DFT results

Q: What does DFT (LDA) give for ordered Cs<sub>0.2</sub>K<sub>0.8</sub>H [C2/m] (ε<sub>biax</sub> = -0.5% in the (001) plane)?
A: The E<sub>strain</sub> is 0.109 meV per atom and the mean biaxial stress (tension positive) is -0.169 GPa.

Task: estimate the DFT-r2SCAN result for Al<sub>4</sub>Ga<sub>3</sub>InAs<sub>8</sub> [R3m].
Answer: lowest Γ-point phonon frequency excluding acoustic modes (imaginary reported as negative) 31.49 cm⁻¹

Q: What does DFT-HSE06 give for Ti2RuSi2 [C2/m]?
A: The atomic volume is 14 Å3/atom.

Task: estimate the PBEsol+D3(BJ) result for CdSnAsSb [R3m] (+1.5% uniaxial strain along [0001]).
Answer: density of states N(E) averaged over approximately E<sub>F</sub> ± 0.2 eV 0.082 states/eV per atom, E<sub>strain</sub> 1.312 meV per atom and uniaxial normal stress (compression negative) 0.990 GPa

Q: What does DFT-r2SCAN give for In3GaAs3Sb [Pmm2]?
A: The mass per unit volume is 5.537 g/cm³, the mean distance to the closest neighbouring atom is 2.591 Å, the lattice parameter a is 4.314 Å, the b-axis length is 8.677 Å, the cell parameter along the c axis is 6.094 Å and the As-site bond length averaged over the 4 nearest neighbours is 2.607 Å.

Task: estimate the TM result for Sn<sub>2</sub>TiS<sub>3</sub>Se<sub>3</sub> [P3m1].
Answer: m<sub>e</sub>* 0.75 mₑ

Task: estimate the HSE06+D3(BJ) result for SnZrHfS<sub>6</sub> [Cm] (ε<sub>biax</sub> = +1% in the (001) plane).
Answer: calculated bandgap energy 1.2 eV

Q: What does PBEsol on HSE06 bands with spin–orbit coupling give for LiNaSe [P4/nmm]?
A: The electron mobility averaged over all directions at 300 K is 109.2 cm²/Vs, the ab-plane electron mobility μ<sub>e</sub> at T = 300 K is 106.5 cm²/Vs and the electron mobility parallel to c at 300 K is 114.5 cm²/Vs.

Q: What does DFT-PBEsol give for HgNa<sub>2</sub>Se<sub>2</sub> [I4/mmm] (ε<sub>biax</sub> = -0.8% in the (001) plane)?
A: The atomic volume is 29 Å3/atom.

Q: What does PET-OMat-S (machine-learned potential) give for BeCaSbH [P3m1]?
A: The elastic constant C<sub>44</sub> is 33.49 GPa, the polycrystalline Poisson's ratio ν (Hill average) is 0.227, the polycrystalline longitudinal sound velocity is 4.961 km/s, the S-wave velocity of the polycrystalline material is 2.950 km/s and the Debye temperature (elastic) is 374.9 K.

Task: estimate the DFT-r2SCAN result for VSi [Pnma].
Answer: atomic volume 13 Å3/atom

Task: estimate the PET-OMat-S+D3(BJ) (machine-learned potential) result for Co<sub>2</sub>SbAsS<sub>2</sub> [P2<sub>1</sub>].
Answer: bulk elastic modulus 139 GPa

Q: What does vdW-DF-cx give for PdK<sub>2</sub>Cl<sub>3</sub>Br [Amm2]?
A: The atomic volume is 29 Å3/atom.

Task: estimate the DFT-r2SCAN result for Ga3InAs2Sb2 [Pmm2].
Answer: formation energy -0.3 eV/atom

Task: estimate the HSE06+D3(BJ) result for VNO<sub>2</sub>F<sub>6</sub> [Cmmm] (at 3 GPa).
Answer: lowest Γ-point phonon frequency excluding acoustic modes (imaginary reported as negative) 15.25 cm⁻¹

Task: estimate the DFT-PBEsol result for AuRb<sub>3</sub>Cl<sub>2</sub> [Immm].
Answer: S-wave velocity of the polycrystalline material 1.346 km/s and Debye temperature (elastic) 134.3 K

Task: estimate the evGW@r2SCAN result for Ge2BiSbSe5 [Cm] (-1% uniaxial strain along [100]).
Answer: calculated bandgap energy 0.2 eV

Q: What does DFT-PBEsol give for Ti2SiO6 [P-31m]?
A: The calculated lowest direct band-gap energy E<sub>dir</sub> is 2.141 eV.

Q: What does rev-vdW-DF2 give for Ca<sub>3</sub>SeC<sub>3</sub> [P-6m2] (uniaxially strained by -1.5% along [0001])?
A: The atomic volume is 19 Å3/atom.

Task: estimate the MACE-MPA-0 (machine-learned potential) result for LaNiRuSi2 [I-4m2].
Answer: Voigt–Reuss–Hill shear modulus 59.88 GPa, isotropic Young's modulus in the Voigt–Reuss–Hill (VRH) scheme 153.2 GPa, elastic constant C<sub>11</sub> 187.5 GPa, elastic constant C<sub>12</sub> 75.16 GPa, elastic constant C<sub>13</sub> 89.64 GPa and elastic constant C<sub>33</sub> 157.0 GPa

Q: What does DFT-r2SCAN give for Ca<sub>4</sub>N<sub>2</sub>HCl [R-3m]?
A: The lowest Γ-point phonon frequency excluding acoustic modes (imaginary reported as negative) is 68.22 cm⁻¹, the mean electronic dielectric constant ε<sub>∞</sub> is 4.529, the orientationally averaged refractive index in the long-wavelength limit is 2.128 and the signed birefringence (n<sub>ε</sub> − n<sub>ω</sub>) is -0.060.

Task: estimate the DFT-r2SCAN result for α-VBiPbO<sub>5</sub>.
Answer: atomic volume 16 Å3/atom

Q: What does DFT-HSE06 give for PtRh<sub>2</sub>Ru<sub>3</sub> [P3m1]?
A: The calculated bandgap energy is 0.0 eV.

Task: estimate the PBEsol+DMFT result for palladium diantimonide [Pnnm].
Answer: largest lasting magnetic moment of any d shell in the paramagnetic regime 0.012 μ_B, largest unscreened (instantaneous) d-shell local moment 0.774 μ_B and quasiparticle mass enhancement 1.009